First-principles data

formula, space group, case, functional, remark, result
Cu, Fm-3m, "Mn-C pair (Mn on Cu's site and interstitial C), 108-site supercell", r²SCAN, not checked against measurements, binding energy of the lowest-energy configuration found (positive = attractive) 0.386 eV
one W atom on free-standing monolayer 1H-WS2 with a vacancy of one W and all its six S neighbours, -, -, r2SCAN+rVV10, this method missed its lab check; includes a lasting relaxation of the sheet; the empty opening is metastable, "maximum binding energy over all sites, relative to the free atom (positive = bound) 8.68 eV; ETS − E_free atom for penetration through the sheet -8.26 eV; ΔE at the most stable site vs. bulk W -0.32 eV; energy relative to bulk W at the transition state for passing through 0.10 eV; most favourable site energy, adatom on the perfect sheet taken as zero -7.26 eV; energy of the penetration transition state referenced to the adatom on the pristine sheet -6.83 eV"
one Cr atom on free-standing graphene with a divacancy, -, -, r2SCAN+rVV10, this method missed its lab check, "maximum binding energy over all sites, relative to the free atom (positive = bound) 5.19 eV; ETS − E_free atom for penetration through the sheet -4.66 eV; ΔE at the most stable site vs. bulk Cr -1.44 eV; energy relative to bulk Cr at the transition state for passing through -0.91 eV; most favourable site energy, adatom on the perfect sheet taken as zero -4.78 eV; energy of the penetration transition state referenced to the adatom on the pristine sheet -4.24 eV"
lone Sb atom on a substrate-free h-BN monolayer with a four-atom hole left by taking out one N and its three nearest neighbours, -, -, r2SCAN+rVV10, this method missed its lab check, "maximum binding energy over all sites, relative to the free atom (positive = bound) 6.88 eV; ΔE at the most stable site vs. bulk Sb -4.08 eV; most favourable site energy, adatom on the perfect sheet taken as zero -6.71 eV"
one In atom on free-standing graphene with a six-atom hole (one ring) whose 6 rim atoms each carry one F, -, -, HSE06+rVV10 on r2SCAN+rVV10 geometries, the same calculation in r2SCAN+rVV10 missed its lab check; a lower state that displaces an atom of the sheet isn't counted, "maximum binding energy over all sites, relative to the free atom (positive = bound) 0.96 eV; most favourable site energy, adatom on the perfect sheet taken as zero -0.02 eV"
cubic Al, "Fm-3m, no. 225", "pair of substitutional tungsten (replacing aluminum) and interstitial oxygen atoms, separated by 4.31 Å, 1 host atom adjacent to both, 4 Al around O, 108-site supercell", r²SCAN, not checked against measurements; may not be converged with the k-mesh, pair binding energy (positive when binding is favorable) 0.048 eV
lone Zn atom on free-standing graphene with a six-atom hole made by deleting a single ring, -, -, RPBE on r2SCAN+rVV10 geometries, the same calculation in r2SCAN+rVV10 missed its lab check, "maximum binding energy over all sites, relative to the free atom (positive = bound) 3.09 eV; most favourable site energy, adatom on the perfect sheet taken as zero -3.18 eV"
one Bi atom on free-standing graphene with a trivacancy, -, -, HSE06+rVV10 on r2SCAN+rVV10 geometries, the same calculation in r2SCAN+rVV10 missed its lab check, "maximum binding energy over all sites, relative to the free atom (positive = bound) 4.59 eV; ETS − E_free atom for penetration through the sheet -1.99 eV; most favourable site energy, adatom on the perfect sheet taken as zero -4.40 eV; energy of the penetration transition state referenced to the adatom on the pristine sheet -1.79 eV"
"single Fe atom on Se-deficient freestanding monolayer 1T-PtSe2, one Se atom removed from the top surface", -, -, RPBE on r2SCAN+rVV10 geometries, the same calculation in r2SCAN+rVV10 missed its lab check, "maximum binding energy over all sites, relative to the free atom (positive = bound) 3.46 eV; most favourable site energy, adatom on the perfect sheet taken as zero -1.83 eV"
cubic Ag, "Fm-3m, no. 225", "substitutional In-Pt pair (both on Ag sites), 108-atom host supercell", r²SCAN, this method missed its lab check on indium's pairs in Cu and Ag, binding energy of the lowest-energy configuration found (positive = attractive) 0.124 eV
single Au adatom on a free-standing pristine 1H-MoS2 monolayer, -, -, r2SCAN+rVV10, this method missed its lab check, "maximum binding energy over all sites, relative to the free atom (positive = bound) 1.04 eV; ETS − E_free atom for penetration through the sheet 5.10 eV; ΔE at the most stable site vs. bulk Au 2.77 eV; energy relative to bulk Au at the transition state for passing through 8.92 eV"
"single Ga atom on Se-deficient freestanding monolayer 1T-PtSe2, one Se atom removed from the top surface", -, -, rev-vdW-DF2 on r2SCAN+rVV10 geometries, the same calculation in r2SCAN+rVV10 missed its lab check; may not be converged, "maximum binding energy over all sites, relative to the free atom (positive = bound) 3.24 eV; ETS − E_free atom for penetration through the sheet -1.71 eV; most favourable site energy, adatom on the perfect sheet taken as zero -1.52 eV; energy of the penetration transition state referenced to the adatom on the pristine sheet 0.01 eV"